Calculations on Pr2Ni2In(211) surface (space group P4/mbm, tetragonal) (spin-paired calculation) with DFT-r2SCAN yield a surface energy of 1.05 J/m^2.
Calculations on 675 °C-annealed WS2 with a MoS2 content of 20% and tantalum doping of 10^20.56 cm⁻³ (growth conditions: 1100 °C, anion share 0.6, 10^−4 bar hydrogen) with HSE06 defect energies with mass action (remark: hydrogen from H2 or its compound with the anion, whichever gives it the lower chemical potential; in holes, at the solubility limit) yield a log10 of the doping limit in cm⁻³ of 20.75.
Calculations on GaAs:Zn ([Zn] = 10^20.45 cm⁻³, growth temperature 900 °C, anion share 0.65) with VASP (PBEsol with hybrid band edges) yield a log10 p (cm^-3) of 20.22, a log₁₀ of the solubility C_sol in cm⁻³ of 20.34 and a dopant supersaturation of 0.0276 eV.
Calculations on wurtzite InP (space group P63mc) with DFT-r2SCAN yield a net magnetization of 0.00 μB/atom.